According to HSE06 + one-dimensional multiphonon theory, Tc_{Si} in Si (N↑ − N↓ equivalent to 1 μB at q = 0 and 0 μB at q = -1) (remark: from an extrapolated curve; other routes probably dominate; such values missed their lab check badly, and real capture can be far faster) has a hole trapping cross-section at 300 K, direct multiphonon mechanism, trap charge -1 before capture of 3e-24 cm², a hole trapping cross-section at 150 K, direct multiphonon mechanism, trap charge -1 before capture of 1.1e-24 cm², a hole trapping cross-section at 450 K, direct multiphonon mechanism, trap charge -1 before capture of 9.7e-24 cm², a direct multiphonon rate coefficient for hole capture at T = 300 K into the defect with initial charge q = -1 of 4.7e-17 cm³/s and an activation energy of the hole capture cross section near 300 K for charge state -1 of 0.06 eV.

At the ωB97X-D3(BJ) level, the entrance-channel complex of the gas-phase MoCl4 + SiCl3 → MoCl3 + SiCl4 abstraction (quartet state) shows an entropy minus the summed entropies of the isolated reactants, all at 1 bar and 298 K of -174.0 J/(mol K), a molybdenum–silicon interatomic distance for the additional bond joining the reactants of 2.76 Å, a Mayer bond order of the additional Mo–Si bond between the two reactants of 0.42, a sum of Hirshfeld atomic charges Σq over the fragment from reactant 1 of -0.07 e and a summed atomic spin populations Σρ_spin of the reactant 1 fragment of 2.43.

At the RPBE ΔSCF on r2SCAN+rVV10 geometries level, a C atom (in C5O5W; bonded to O and W; C-O 1.14 Å, C-W 2.05 Å) of the adsorbed product of the step W(CO)6 → W(CO)5* + CO* on clean (111) surface of platinum (coverage 0.94 × 10¹⁴ cm⁻²) (remark: its lab check passed, but had no case like this; the program warned about the relaxation's electronic state; the product may have lower forms) shows a BE(C 1s) relative to the Fermi edge with single-line experimental calibration of 285.46 eV.

At the HSE06 level, a Ge atom (bonded to 2 Ge at 2.46 Å and 1 Si at 2.46 Å; 2.1 Å from the defect's centre; 4.7 Å into the Si0.5Ge0.5 from the interface) at a Si vacancy (charge -2; 3.5 Å into the Si0.5Ge0.5 from the interface) in a stack of Si0.5Ge0.5 biaxially strained to match the underlying Si(001) substrate (remark: one small model of the interface) shows an IAO-derived net atomic charge q(Ge) in the ground state of -0.17 e.

At the LAK on r2SCAN geometries level, an O atom (bonded to 2 Ga and 2 Zn; 2.90 Å from the defect) at an O vacancy holding one H (charge -1; as H on metal; the missing O was bonded to 1 Ga and 2 Zn; nearest metals Zn at 1.5 Å, Zn at 2.1 Å, Ga at 2.7 Å, Ga at 2.9 Å and Ga at 3.4 Å) in amorphous Ga-Zn-O with Ga:Zn = 1:1 (remark: such values missed their lab check; a learned potential made the glass; metals trap two of the electrons) shows a C_Q (e²qQ/h) of ¹⁷O of 3.20 MHz.

At the r2SCAN+rVV10 level, a bilayer of GaSe-type GaInS2 (S-Ga-In-S from the bottom) on GaSe-type GaInS2 (S-In-Ga-S from the bottom) in AbbA AbbA stacking (site letters run upward through the stack, cations lowercase and anions uppercase) (remark: not checked against measurements) shows a relative energy with respect to AbbA BccB stacking of 76.30 meV per unit cell and a d_int (distance between the layers' facing atomic planes) of 3.836 Å.

At the ωB97M-V without VV10//ωB97X-D3(BJ) level, gaseous MgCp(vinyl) (name: (cyclopentadienyl)(vinyl)magnesium) (remark: not checked against measurements) shows a static electronic polarizability (αxx + αyy + αzz)/3 of 15.1 Å³.

According to r2SCAN ΔSCF on HSE06 geometries, an O atom (bonded to 1 Ga at 2.00 Å and 3 Hf at 2.10 to 2.31 Å; 2.4 Å from the defect's centre; 1.5 Å into the amorphous HfO2 from the interface) at an O vacancy (charge 0; 2.0 Å into the amorphous HfO2 from the interface) in a stack of amorphous InGa3Zn2O8 with an amorphous HfO2 overlayer (remark: atoms' shifts narrowly missed their lab check; one small model of the interface; this charge may be bound only by the small cell) has an O 1s CLS vs. the same atom with the defect absent of 0.04 eV.

At the GGA-PBEsol level, N diffusion along the Σ11 (113)[1-10] symmetric tilt grain boundary in bcc Mo (remark: the same calculation in r2SCAN missed its lab check) shows a [1-10] diffusion activation energy, migration plus any defect formation of 1.30 eV, a [33-2] diffusion activation energy, migration plus any defect formation of 3.32 eV, a change in diffusion activation energy from bulk to boundary (direction of lowest activation energy) of 0.51 eV and a lowest grain-boundary diffusion activation energy relative to bulk, including the segregation energy of -1.98 eV.

According to r2SCAN+rVV10, an α-In2Se3-type monolayer of GaInS3 (S-Ga-S-In-S from the bottom) (the polar form is the one with its fourfold metal below, uniform polarization reversal at fixed lattice, at the transition state) (remark: not checked against measurements) has a shortest Ga–S interatomic distance for Ga with 6 neighbours of 2.37 Å, a max d(Ga-S) for CN(Ga) = 6 of 2.83 Å, a shortest In–S interatomic distance for In with 4 neighbours of 2.39 Å and a max d(In-S) for CN(In) = 4 of 2.49 Å.

At the PBEsol on rescaled r2SCAN geometries level, a free-standing wire, 1.01 nm across and running along [110], of ScAl (Pm-3m) (20 atoms/cell, cell formula Al10Sc10, 300 K, I ∥ wire axis) (remark: not checked against measurements) shows a conductance in the ballistic limit (Fermi energy shifted by -0.2 eV) of 1.42 G₀, a conductance in the ballistic limit (Fermi energy shifted by -0.1 eV) of 3.26 G₀, a conductance in the ballistic limit (Fermi energy shifted by +0.1 eV) of 3.13 G₀ and a conductance in the ballistic limit (Fermi energy shifted by +0.2 eV) of 3.45 G₀.

According to transition-state theory on ωB97M-V//r2SCAN+rVV10, the reaction O-ZrCl3* + H2O → O-ZrCl2(OH)* + HCl (co-reactant's ligand exchange; following O-H* + ZrCl4 → O-ZrCl3* + HCl; the grafted Zr is bonded to one O and two OH of the surface) on hydroxylated hexagonal La2O3(0001) surface with 10.0 OH/nm² (1.20 nm² surface cell) (remark: r2SCAN+rVV10 missed its lab check on barriers; the barrier may be largely the molecule's release from another site; the products lie above the transition state) has a log10 of the reaction rate per free site in s⁻¹ from the gas at 1 Torr and 200 °C of 2.1, a log10 of the reaction rate per free site in s⁻¹ from the gas at 1 Torr and 300 °C of 2.4, a log10 of the reaction rate per free site in s⁻¹ from the gas at 1 Torr and 400 °C of 2.5, a log k (base 10, s⁻¹) referenced to the adsorbed state, T = 100 °C of 1.4, a log k (base 10, s⁻¹) referenced to the adsorbed state, T = 200 °C of 4.1 and a log k (base 10, s⁻¹) referenced to the adsorbed state, T = 300 °C of 5.9.

At the r2SCAN+rVV10 level, an adsorbed W monomer on O-modified Ru(0001) (¼ ML O) (remark: this method missed its lab check on metal adatoms; the adatom is metastable, as it's lower once it enters or rearranges the surface; the slab's magnetism may be an artefact; the added element's arrangement is assumed) shows an atomic adsorption energy with respect to the isolated atom (negative means binding) of -7.590 eV.

According to HSE06, S_{C}-O_{C} in C (Fd-3m) (charge +1, spin 1/2, about Cs symmetry, nucleus: C with 4 C at 1.53 to 1.55 Å, 2.33 Å from the atom with the most spin, mean of 2 alike) has a principal ¹³C hyperfine coupling constant of smallest magnitude of 39.2 MHz, an A(¹³C) principal value (second largest in magnitude) of 39.5 MHz, a ¹³C hyperfine tensor eigenvalue with the largest absolute value of 53.5 MHz and a core contribution to A_iso(¹³C) of -3.91 MHz.

At the LAK on r2SCAN geometries level, a Zn atom (bonded to 4 O; 3.23 Å from the defect) at interstitial H (charge -1; as H on metal; nearest metals Zn at 1.6 Å, Ga at 2.6 Å, Zn at 2.7 Å, Zn at 3.0 Å and Ga at 3.0 Å) in amorphous Ga-Zn-O with Ga:Zn = 1:5 (remark: such values missed their lab check; a learned potential made the glass; usually not the lowest form at this charge; includes a lasting rearrangement of the glass) shows a zinc-67 quadrupolar coupling C_Q of 23.3 MHz.

According to ωB97M-V with measured sublimation enthalpies and rev-vdW-DF2's formation energy of the solid, the reaction Co(CH2CHCH2)(CO)3(g) + 4 SiH3Cl(g) → CoSi2(s) + 2 SiCl2(g) + 3/2 C2H2(g) + 3 CO(g) + 7 H2(g) (remark: this method missed its lab check) has a heat of reaction at 298 K (ΔH) of 4.14 eV.

According to r²SCAN, an O atom (bonded to 2 In, 1 Ga and 1 Zn; 3.94 Å from the defect) at an O vacancy (charge 0; the missing O was bonded to 3 In; nearest metals In at 1.9 Å, In at 1.9 Å, In at 2.3 Å, Zn at 3.5 Å and Zn at 3.5 Å) in amorphous In-Ga-Zn oxide (In:Ga:Zn = 3:1:2) (remark: such values missed their lab check; a learned potential made the glass; the sign means little, as η is near 1) has a C_Q (e²qQ/h) of ¹⁷O of 4.14 MHz and a quadrupolar asymmetry parameter ηQ of 0.90.

According to LAK on r2SCAN geometries, a Ga atom (bonded to 4 O; 2.41 Å from the defect) at interstitial H (charge -1; as H on metal; nearest metals Ga at 1.5 Å, Ga at 2.4 Å, Ga at 3.1 Å, Ga at 3.2 Å and Ga at 3.3 Å) in Ga2O3 in the amorphous state (remark: such values missed their lab check; a learned potential made the glass; usually not the lowest form at this charge; the sign means little, as η is near 1) has a ⁷¹Ga C_Q of -10.6 MHz.

According to r2SCAN on HSE06 geometries, V_{N}-Sn_{Ga} in GaN (charge +1, spin 1/2, about C1 symmetry, nucleus: Sn with 3 N at 2.10 to 2.13 Å, part of the defect, 3.04 Å from the atom with the most spin) (remark: the isotropic part lacks core polarization) has an isotropic ¹¹⁹Sn hyperfine coupling constant A_iso of -1274 MHz and an anisotropic ¹¹⁹Sn hyperfine coupling constant b (A∥ = a + 2b) of -115 MHz.

According to CCSD(T)//ωB97X-D3(BJ), gaseous HfCl3(O2CH) (name: trichloro(formato)hafnium) (remark: not checked against measurements) has a vertical ionisation energy (VIE) of 11.62 eV, an adiabatic IP of 10.71 eV, a vertical EA of 0.48 eV, an adiabatic electron affinity (AEA) of 1.02 eV and an E(neutral) − E(anion) at the anion's equilibrium geometry of 2.48 eV.

At the r2SCAN+rVV10 level, monoclinic P21/c ZrO2 with 6.25% cation-site Nd doping and 1.56% of O sites vacant for charge compensation (-2% biaxial strain relative to the polar phase's (001) plane, lowest-energy orientation for this phase, one Zr30Nd2O63 SQS cell) (remark: not checked against measurements) shows a mean strain-clamped static permittivity, electronic plus ionic of 19.4, a static relative permittivity perpendicular to the film plane, strain held fixed, long axis along the normal and twofold axis lying in the plane of 16.8, a mean high-frequency relative permittivity of 4.89, a lowest principal static dielectric constant at constant strain of 16.6, an intermediate principal static dielectric constant (strain-clamped) of 20.2 and a largest principal static relative permittivity ε^S of 21.3.

According to r2SCAN on r2SCAN+rVV10 geometries, reacted H2Se (split into Se (on W) and 2 × H (on W)) on clean (110) surface of tungsten (coverage 0.88 × 10¹⁴ cm⁻²) (remark: other products may be lower) has a surface work function in the presence of the adsorbate of 4.81 eV.

At the r2SCAN+rVV10//rev-vdW-DF2 level, Rh(CH2CHCH2)3 adsorbed on Rh(111) precovered with 5.1 H per nm² (1.57 nm² cell) (remark: the same calculation in rev-vdW-DF2 missed its lab check on clean surfaces; the slab's lower magnetic state isn't used) shows an adsorption energy E_ads (negative = bound) of -2.20 eV.

According to PBEsol on r2SCAN+rVV10 geometries, a shorted capacitor of polar (Pca21) Hf0.5Zr0.5O2 (001) between Hf-ended HfN(111) electrodes (8 cation planes thick, ordered alloy, rock-salt HfN strained to fit the film, abrupt single-domain model, polarization counted from cubic fluorite, polarized from bottom to top, with one O moved from the film's outermost layer into the electrode at the bottom interface, one per 79 Å², neutral cell) (remark: the same calculation in r2SCAN+rVV10 missed its lab check; the electrode is strained by up to 5.3%; the film became distorted at an interface) has an energy to transfer that O atom into the electrode of 6.62 eV.